With r2SCAN+rVV10+SOC, we obtain for Sn9C [R3m] a DOS within ~0.2 eV of E_F of 0.194 states/eV per atom.
Calculations on 1T-tin diselenide [P-3m1] (uniaxial strain ∥ [0001]: +1%) with DFT-LDA yield a theoretical band-gap energy of 0.51 eV. Measurements on unstrained SnSe2 (CdI2 type (C6), P-3m1) find a band gap of 1.0 eV (indirect).